Simulation summary

formula  symmetry  case  functional  remark  result
Si(100)-(2×1), with one OH and one H on each dimer, and every OH on the same side of the row  -  surface Si atom (bonded to O and 2 Si, and to O of the adsorbate; 1.5 Å below the adsorbate-free surface's top heavy atom) beside reacted CF3COOH (inserted into a surface Si-Si bond), coverage 0.85 per nm²  r2SCAN on r2SCAN+rVV10 geometries  other products may be lower  Bader charge on Si in the ground state 1.50 e; final-state partial charge on Si from Bader analysis, including the charge of the core hole 0.84 e
quartz (silica)  #154  beryllium substituting for silicon (Be(Si)), charge -2, atom: Si with 4 O at 1.56 to 1.65 Å, 3.0 Å from the defect  r2SCAN meta-GGA  -  ground-state Bader charge of Si 3.20 e; change in Si Bader charge relative to the perfect crystal -0.03 e